r²SCAN+rVV10 predicts that Sr2N (P-3m1) has a number of 2p electrons per nitrogen atom in filled states of 4.8 and an occupied N 2p band center relative to the Fermi level of -1.80 eV.
DFT-r2SCAN predicts that Rh5Al (Cmmm) has a number of 4d electrons per rhodium atom in filled states of 8.2, an occupied Rh 4d band center relative to the Fermi level of -2.88 eV, a number of 3p electrons per aluminum atom in filled states of 2.1 and an occupied Al 3p band center relative to the Fermi level of -4.02 eV.
DFT-r2SCAN predicts that AgPdP2O7 (C2) has a number of 2p electrons per oxygen atom in filled states of 5.0 and an occupied O 2p band centre relative to the VBM of -4.25 eV.
DFT-r2SCAN gives Ga3BN4 (Cm) a number of 2p electrons per nitrogen atom in filled states of 4.2 and an occupied N 2p band centre relative to the VBM of -3.38 eV.
r²SCAN+U gives RbNa2UBr6 (R3) a number of 4p electrons per rubidium atom in filled states of 6.0, an occupied Rb 4p band centre relative to the VBM of -11.21 eV, a number of 6d electrons per uranium atom in filled states of 1.7, a number of 5f electrons per uranium atom in filled states of 3.2, an occupied U 5f band centre relative to the VBM of -0.07 eV and a number of 4p electrons per bromine atom in filled states of 5.5.
DFT-r2SCAN predicts that CaGaTaO5 (C2/c) has a number of 4s electrons per gallium atom in filled states of 0.4, an occupied Ga 4s band centre relative to the VBM of -5.44 eV, a number of 4p electrons per gallium atom in filled states of 0.8, an occupied Ga 4p band centre relative to the VBM of -3.24 eV, a number of 5d electrons per tantalum atom in filled states of 2.3 and an occupied Ta 5d band centre relative to the VBM of -3.51 eV.
DFT-r2SCAN gives Zr3Ru2RhGa3 (P-62m) a number of 4d electrons per zirconium atom in filled states of 2.9, an occupied Zr 4d band center relative to the Fermi level of -2.31 eV, a number of 4d electrons per ruthenium atom in filled states of 7.4, an occupied Ru 4d band center relative to the Fermi level of -2.34 eV, a number of 4d electrons per rhodium atom in filled states of 8.3 and an occupied Rh 4d band center relative to the Fermi level of -2.73 eV.
r²SCAN+rVV10 predicts that BaLa4S6 (Cmcm) has a number of 5p electrons per barium atom in filled states of 6.0, an occupied Ba 5p band center relative to the Fermi level of -13.91 eV, a number of 5d electrons per lanthanum atom in filled states of 1.9, a number of 4f electrons per lanthanum atom in filled states of 0.2, an occupied La 4f band center relative to the Fermi level of -2.93 eV and a number of 3p electrons per sulfur atom in filled states of 4.7.
DFT-r2SCAN predicts that Pb6(Te2O6)(TeO3)2Br4 (C2/m) has a number of 5p electrons per tellurium atom in filled states of 2.0, an occupied Te 5p band centre relative to the VBM of -4.24 eV, a number of 4p electrons per bromine atom in filled states of 5.5, an occupied Br 4p band centre relative to the VBM of -1.21 eV, a number of 2p electrons per oxygen atom in filled states of 4.9 and an occupied O 2p band centre relative to the VBM of -2.77 eV.
DFT-r2SCAN gives Zr3CoAs2 (Pnma) a number of 4p electrons per arsenic atom in filled states of 3.8 and an occupied As 4p band center relative to the Fermi level of -4.38 eV.
DFT-r2SCAN predicts that Ir4PtIn5 (P4/mmm) has a number of 5p electrons per indium atom in filled states of 2.1 and an occupied In 5p band center relative to the Fermi level of -4.67 eV.
DFT-r2SCAN predicts that RbGdBeF6 (P21/m) has a number of 4p electrons per rubidium atom in filled states of 5.9, an occupied Rb 4p band centre relative to the VBM of -6.60 eV, a number of 5d electrons per gadolinium atom in filled states of 0.9, an occupied Gd 5d band centre relative to the VBM of -2.27 eV, a number of 4f electrons per gadolinium atom in filled states of 7.0 and an occupied Gd 4f band centre relative to the VBM of -0.54 eV.
r²SCAN+rVV10 gives K3LiMg2Cl8 (P-3m1) a number of 3p electrons per potassium atom in filled states of 6.0, an occupied K 3p band centre relative to the VBM of -11.44 eV, a number of 3p electrons per chlorine atom in filled states of 5.8 and an occupied Cl 3p band centre relative to the VBM of -1.11 eV.
DFT-r2SCAN gives ScHfZr4Si4 (P4/m) a number of 3p electrons per silicon atom in filled states of 3.0 and an occupied Si 3p band center relative to the Fermi level of -2.98 eV.
r²SCAN+rVV10 predicts that C12H20F2GeN2O2 (C2/c) has a number of 2p electrons per fluorine atom in filled states of 5.6 and an occupied F 2p band centre relative to the VBM of -2.84 eV.
DFT-r2SCAN predicts that ScNiAl4 (Cmcm) has a number of 3d electrons per scandium atom in filled states of 1.9, an occupied Sc 3d band center relative to the Fermi level of -2.05 eV, a number of 3d electrons per nickel atom in filled states of 8.9, an occupied Ni 3d band center relative to the Fermi level of -2.68 eV, a number of 3p electrons per aluminum atom in filled states of 2.3 and an occupied Al 3p band center relative to the Fermi level of -3.73 eV.
DFT-r2SCAN gives La3Cu4Ge2 (C2/m) a number of 4s electrons per germanium atom in filled states of 1.4, an occupied Ge 4s band center relative to the Fermi level of -8.39 eV, a number of 4p electrons per germanium atom in filled states of 3.3 and an occupied Ge 4p band center relative to the Fermi level of -2.08 eV.
r²SCAN+rVV10 predicts that Zr(NH3)F4 (P-1) has a number of 4d electrons per zirconium atom in filled states of 1.5, an occupied Zr 4d band centre relative to the VBM of -3.68 eV, a number of 2p electrons per nitrogen atom in filled states of 4.3, an occupied N 2p band centre relative to the VBM of -3.28 eV, a number of 1s electrons per hydrogen atom in filled states of 0.4 and an occupied H 1s band centre relative to the VBM of -4.74 eV.
r²SCAN+rVV10 predicts that C18H14N4S3 (C2/c) has a number of 2p electrons per carbon atom in filled states of 2.7, an occupied C 2p band centre relative to the VBM of -5.84 eV, a number of 1s electrons per hydrogen atom in filled states of 0.6, an occupied H 1s band centre relative to the VBM of -6.28 eV, a number of 2p electrons per nitrogen atom in filled states of 3.3 and an occupied N 2p band centre relative to the VBM of -5.33 eV.
DFT-r2SCAN gives ordered Hf0.5Zr0.5Ga3 (P4/mmm) a number of 5d electrons per hafnium atom in filled states of 3.3, an occupied Hf 5d band center relative to the Fermi level of -3.25 eV, a number of 4d electrons per zirconium atom in filled states of 3.3, an occupied Zr 4d band center relative to the Fermi level of -3.01 eV, a number of 4s electrons per gallium atom in filled states of 1.1 and an occupied Ga 4s band center relative to the Fermi level of -6.87 eV.
DFT-r2SCAN gives Sc3Cu2 (P4/mbm) a number of 3d electrons per scandium atom in filled states of 1.9, an occupied Sc 3d band center relative to the Fermi level of -1.41 eV, a number of 3d electrons per copper atom in filled states of 9.7 and an occupied Cu 3d band center relative to the Fermi level of -3.42 eV.
DFT-r2SCAN gives La6Pt3Ag (P21/m) a number of 5d electrons per lanthanum atom in filled states of 2.1, an occupied La 5d band center relative to the Fermi level of -2.12 eV, a number of 4f electrons per lanthanum atom in filled states of 0.2, an occupied La 4f band center relative to the Fermi level of -2.45 eV, a number of 5d electrons per platinum atom in filled states of 8.8 and an occupied Pt 5d band center relative to the Fermi level of -3.93 eV.
DFT-r2SCAN gives La2Rh3Si5 (Ibam) a number of 3p electrons per silicon atom in filled states of 2.7 and an occupied Si 3p band center relative to the Fermi level of -3.70 eV.
DFT-r2SCAN gives Sr3La2Ge4 (P21/c) a number of 5d electrons per lanthanum atom in filled states of 2.2, an occupied La 5d band centre relative to the VBM of -1.89 eV, a number of 4f electrons per lanthanum atom in filled states of 0.2, an occupied La 4f band centre relative to the VBM of -1.07 eV, a number of 4s electrons per germanium atom in filled states of 1.5 and an occupied Ge 4s band centre relative to the VBM of -7.73 eV.
DFT-r2SCAN predicts that LaPdGa3 (I-4m2) has a number of 4s electrons per gallium atom in filled states of 1.0, an occupied Ga 4s band center relative to the Fermi level of -6.83 eV, a number of 4p electrons per gallium atom in filled states of 2.1 and an occupied Ga 4p band center relative to the Fermi level of -3.02 eV.
DFT-r2SCAN predicts that Y2PdCuAl4 (Amm2) has a number of 3p electrons per aluminum atom in filled states of 2.3 and an occupied Al 3p band center relative to the Fermi level of -2.92 eV.
r²SCAN+rVV10 predicts that C10H8N2O8Se2V2 (P-1) has a number of 2p electrons per carbon atom in filled states of 2.6, an occupied C 2p band centre relative to the VBM of -5.90 eV, a number of 2p electrons per oxygen atom in filled states of 4.7, an occupied O 2p band centre relative to the VBM of -4.21 eV, a number of 4p electrons per selenium atom in filled states of 2.0 and an occupied Se 4p band centre relative to the VBM of -6.53 eV.
DFT-r2SCAN predicts that La4Ag3Au (Pmm2) has a number of 5d electrons per gold atom in filled states of 9.5 and an occupied Au 5d band center relative to the Fermi level of -4.98 eV.
r²SCAN+rVV10 gives ordered BaAs0.5P0.5 (Cm) a number of 5p electrons per barium atom in filled states of 6.0, an occupied Ba 5p band centre relative to the VBM of -13.98 eV, a number of 4s electrons per arsenic atom in filled states of 1.7, an occupied As 4s band centre relative to the VBM of -10.43 eV, a number of 4p electrons per arsenic atom in filled states of 4.5 and an occupied As 4p band centre relative to the VBM of -2.49 eV.
DFT-r2SCAN gives YZr2Pb (Cmcm) a number of 6p electrons per lead atom in filled states of 3.3 and an occupied Pb 6p band center relative to the Fermi level of -2.15 eV.
DFT-r2SCAN gives MgPd2Au (Fm-3m) a number of 4d electrons per palladium atom in filled states of 9.6, an occupied Pd 4d band center relative to the Fermi level of -2.65 eV, a number of 5d electrons per gold atom in filled states of 9.8 and an occupied Au 5d band center relative to the Fermi level of -4.35 eV.
r²SCAN+rVV10 predicts that Cs4MgCl6 (R-3c) has a number of 5p electrons per cesium atom in filled states of 6.0, an occupied Cs 5p band centre relative to the VBM of -5.93 eV, a number of 3p electrons per chlorine atom in filled states of 5.8 and an occupied Cl 3p band centre relative to the VBM of -0.70 eV.